Computed values

We ran rev-vdW-DF2 on AlH(CH3) adsorbed on Al/Rh-terminated RhAl(110) (remark: a bond is so stretched that an adsorbate may be little more than its pieces) and found that its shortest adsorbate-to-substrate Al–Rh bond distance is 2.41 Å, its shortest Al_ads–Al_surf distance is 2.94 Å, its shortest adsorbate-to-substrate H–Rh bond distance is 1.64 Å, its Al-C bond length of the adsorbed species is 1.95 Å and its C-H bond length of the adsorbed species is 1.10 Å. When Al(Me-amd)(CH3)2 adsorbed on Rh(111) (Me-amd: N,N'-dimethylacetamidinate) is calculated with rev-vdW-DF2 (remark: some starts fell apart, so it may be short-lived), the shortest adsorbate-to-substrate Al–Rh bond distance is 2.44 Å, the shortest adsorbate-to-substrate C–Rh bond distance is 2.18 Å, the shortest adsorbate-to-substrate N–Rh bond distance is 2.08 Å, the length of the longest Al-C bond within the adsorbed species is 2.29 Å, the Al-N bond length of the adsorbed species is 2.03 Å and the length of the longest C-N bond within the adsorbed species is 1.48 Å.